Computed values

* bare Cu(111), Ge atom (bonded to 4 N) of intact adsorbed Ge(NMe2)4, coverage 1.14 per nm²: r2SCAN on r2SCAN+rVV10 geometries (remark: the hole is probably overscreened in this small cell) Bader charge of Ge (with the core hole, counting its charge) 2.16 e, adsorbate's gain of Bader electrons with the core hole (which overstates the charge transfer) 0.55
* hexagonal La₂O₃, defect pair of a germanium dopant on a lanthanum site and hydrogen at an interstitial site, charge +2, atom: Ge with 4 O at 1.77 to 1.80 Å, part of the defect: DFT (r2SCAN) Bader charge of Ge (ground state) 2.36 e
* W2N [I41/amd], Ge migration by the interstitial mechanism: DFT (r2SCAN) Bader charge of Ge (in the lowest state) -0.76 e, magnetic moment of Ge (in the lowest state) 0 μB, relaxation volume (in the lowest state) 22.9 Å³, shortest Ge-W distance (in the lowest state) 2.35 Å, shortest Ge-N distance (in the lowest state) 2.78 Å
* TaN [#187], single additional Ge atom, having taken the site of one N, which it pushed off: DFT (r2SCAN) Bader charge of Ge -0.48 e, magnetic moment of Ge 0 μB, relaxation volume 23.0 Å³, shortest Ge-N distance 1.88 Å, shortest Ge-Ta distance 2.38 Å
* extra Ge atom in amorphous phosphosilicate with eight Si per P, charge 0, mean over cells: DFT (r2SCAN) (remark: the glass is a bond-switching model) Bader charge of Ge (at the transition state of migration) 1.25 e, net spin moment (at the transition state of migration) 0.0 μB, distance from Ge to its nearest atom (at the transition state of migration) 1.66 Å, strain energy of the glass (at the transition state of migration) 7.33 eV
* clean Ge(100)-p(2×2) with buckled dimers, surface Ge atom (bonded to 3 Ge, and to S of the adsorbate; 0.6 Å below the adsorbate-free surface's top heavy atom) beside intact adsorbed BuSH, coverage 0.78 per nm²: r2SCAN on r2SCAN+rVV10 geometries Bader charge of Ge (ground state) 0.14 e, Bader charge of Ge (with the core hole, counting its charge) -0.09 e
* Mo₂C [#60], germanium diffusing by the vacancy mechanism, on Mo's site, paired with a vacancy of Mo, axes a < c < b: DFT (r2SCAN) Bader charge of Ge (at the transition state) 0.26 e, magnetic moment of Ge (at the transition state) 0 μB, relaxation volume (at the transition state) -1.2 Å³, shortest Ge-C distance (at the transition state) 2.14 Å, shortest Ge-Mo distance (at the transition state) 2.45 Å
* quartz-type GeO₂, defect pair of a nitrogen dopant on an oxygen site and hydrogen at an interstitial site, charge 0: DFT (r2SCAN) Bader charge of Ge (mean over 2 atoms 2.0 Å from the defect's centre) 2.44 e, Bader charge of O (mean over 2 atoms 2.7 Å from the defect's centre) -1.27 e, Bader charge of O (one atom 2.9 Å from the defect's centre) -1.27 e, Bader charge of O (one atom 3.0 Å from the defect's centre) -1.26 e, Bader charge of O (mean over 2 atoms 3.1 Å from the defect's centre) -1.26 e, Bader charge of O (mean over 3 atoms 3.2 Å from the defect's centre) -1.26 e